Calculated properties

Compound; Method; Remark; Result
crystal of GaAs with zinc doping of 10^20.7 per cm³, thermally annealed at 550 °C following 1000 °C growth at anion share 0.69 under hydrogen at 10^−1 bar; our DFT code (r²SCAN); -; "log10 hole carrier concentration (cm-3) 20.70; acceptor ionization energy EA 0.0222 eV; supersaturation Δμ -0.100 eV"
Ta-doped WSe2 (10^20.7 cm⁻³) grown at 400 °C with an anion share of 0; our DFT code (r²SCAN); -; "log10 hole carrier concentration (cm-3) 20.70; acceptor ionization energy EA 0.0911 eV; supersaturation Δμ 0.159 eV"
Tl-doped SnS (10^19.2 cm⁻³) grown at 450 °C with an anion share of 1; our DFT code (r²SCAN); -; "log10 hole carrier concentration (cm-3) 19.94; log10 of the compensating charge density in cm⁻³ 13.82"
Ge with 10% Si, doped with 10^20.1 cm⁻³ Ga, grown at 650 °C; VASP (PBEsol); -; "log10 hole carrier concentration (cm-3) 20.10; acceptor ionization energy EA 0.0107 eV; supersaturation Δμ -0.428 eV"
Na-doped SnSe (10^19.5 cm⁻³) grown at 590 °C with an anion share of 1; our DFT code (r²SCAN); -; "log10 hole carrier concentration (cm-3) 20.22; log10 of the compensating charge density in cm⁻³ 14.91; solid solubility as log10(atoms/cm³) 20.52; supersaturation Δμ -0.273 eV"
GaAs, doped with 10^20.21 cm⁻³ Zn, grown at 1000 °C with anion share 0.73 and 10^−1 bar of hydrogen, annealed at 475 °C; HSE (33% exact exchange) defect energies in mass action; -; "log10 hole carrier concentration (cm-3) 20.20; log10 of the compensating charge density in cm⁻³ 18.56"
240 °C-grown CuBr + 10% CuI alloy (anion share 0.81, Li dopant at 10^16.5 atoms/cm³); VASP (PBEsol with hybrid band edges); -; "log10 hole carrier concentration (cm-3) 16.14; acceptor ionization energy EA 0.229 eV; log10 of the compensating charge density in cm⁻³ 18.97; supersaturation Δμ -0.552 eV"
MoSe2, doped with 10^20.7 cm⁻³ Nb, grown at 1100 °C with anion share 0.75 and 10^−4 bar of hydrogen, annealed at 675 °C; VASP (PBEsol); -; "log10 hole carrier concentration (cm-3) 20.70; acceptor ionization energy EA 0.0840 eV; solid solubility as log10(atoms/cm³) 21.17; supersaturation Δμ -0.343 eV"
Nb-doped WS2 (10^20.4 cm⁻³) grown at 1000 °C with an anion share of 1; VASP (PBEsol with hybrid band edges); -; "log10 hole carrier concentration (cm-3) 19.84; solid solubility as log10(atoms/cm³) 20.40; supersaturation Δμ -0.0131 eV"
aluminum-doped 4H-SiC with a doping concentration of 10^20.23 cm⁻³, grown at 2175 °C, an anion share of 1 and a hydrogen pressure of 10^−1 bar; VASP (PBEsol with hybrid band edges); hydrogen from H2 or its compound with the anion, whichever gives it the lower chemical potential; "log10 hole carrier concentration (cm-3) 17.87; solid solubility as log10(atoms/cm³) 20.33; supersaturation Δμ -0.0773 eV"
hexagonal 4H-SiC with Al at a doping level of 10^18.82 cm⁻³ (growth conditions: 2100 °C, anion share 1); VASP (PBEsol with hybrid band edges); -; "log10 hole carrier concentration (cm-3) 16.49; solid solubility as log10(atoms/cm³) 20.24; supersaturation Δμ -1.13 eV"
niobium-doped WS2 containing 30 mol% WSe2, with a dopant concentration of 10^20.55 cm⁻³, after growth in 10^0 bar of hydrogen at 1100 °C and anion share 0.8; VASP (PBEsol with hybrid band edges); hydrogen from H2 or its compound with the anion, whichever gives it the lower chemical potential; "log10 hole carrier concentration (cm-3) 20.55; acceptor ionization energy EA 0.172 eV; solid solubility as log10(atoms/cm³) 20.60; supersaturation Δμ -0.0343 eV"
BAs with 15% BP, doped with 10^18.82 cm⁻³ Be, grown at 900 °C with anion share 0.5; VASP (PBEsol); -; "log10 hole carrier concentration (cm-3) 18.82; solid solubility as log10(atoms/cm³) 19.77; supersaturation Δμ -0.395 eV"
ZnTe, doped with 10^19.1 cm⁻³ Li, grown at 800 °C with anion share 0.9; HSE (33% exact exchange) defect energies in mass action; -; "log10 hole carrier concentration (cm-3) 18.93; log10 of the compensating charge density in cm⁻³ 18.11; supersaturation Δμ -0.160 eV"
c-BN with 10^18.5 cm⁻³ of Be incorporated during growth at 850 °C and anion share 1; our DFT code (r²SCAN); -; "log10 hole carrier concentration (cm-3) 17.82; solid solubility as log10(atoms/cm³) 17.52; supersaturation Δμ 0.426 eV"
Be-doped GaP (10^18.95 cm⁻³) grown at 1000 °C with an anion share of 0.55; our DFT code (r²SCAN); -; "log10 hole carrier concentration (cm-3) 18.95; acceptor ionization energy EA 0.0392 eV; log10 of the compensating charge density in cm⁻³ 13.28; supersaturation Δμ -0.643 eV"